r²SCAN gives Zr2Co3Sb2 (No. 115) a largest atomic moment of 1.51 μB, a magnetisation of 0.30 T, a size of the spin polarisation at Fermi level of 93 % and a lead of parallel spins over the best other order of 26.4 meV per magnetic atom.

r2SCAN+rVV10 gives Lu2MgSe4 (No. 91) an energy of formation of -1.9 eV/atom.

GGA-PBE gives LiB2O3F (No. 4) a net moment of 0.0 μB/atom.

r²SCAN gives Hf9Os4Si (No. 194) a mass that the first step takes up as F2 of 9.5 %.

r2SCAN+rVV10 gives PbPtBr6 (No. 148) a density of 6.20 g/cm³, an energy above competing phases of 70 meV/atom and a cohesive energy of 2.82 eV/atom.

r2SCAN+rVV10 predicts that MnFeF4 (No. 109) has an energy of formation of -2.6 eV/atom.

r²SCAN predicts that RaLuCuSe3 (No. 63) has an energy to give off solid Se of 1.24 eV per Se atom and a mass that the first step gives off as Se of 5.6 %.

r2SCAN+rVV10 predicts that BeP2O4F4 (No. 9) has a density of 2.41 g/cm³, an energy above competing phases of -30 meV/atom and a cohesive energy of 5.13 eV/atom.

r²SCAN gives BaSc2Se4 (No. 63) a net moment of 0.0 μB/atom.

GGA-PBE predicts that VIr (No. 51) has a density of 14.50 g/cm³, an energy above competing phases of 56 meV/atom, a cohesive energy of 6.83 eV/atom and a states at Fermi level of 1.37 per eV per atom.

r²SCAN gives CaSiO3 (No. 74) an energy of formation of -3.1 eV/atom. Experiment gives CaSiO3 (phase not stated) a formation enthalpy of -1634.9 kJ/mol (single crystal, 298 K).

r²SCAN gives Li2HSCl (No. 62) an energy of formation of -1.3 eV/atom.